{"formula": "Rb5CuO2S", "sg": "P4/mmm", "xc": "HSE06 with spin-orbit coupling, on the junction's k-mesh", "calculated band gap of the junction material with spin-orbit coupling [eV]": 2.33}
{"formula": "LiCl", "sg": "P63mc", "xc": "HSE06 with spin-orbit coupling, on the junction's k-mesh", "calculated band gap of the junction material with spin-orbit coupling [eV]": 7.32}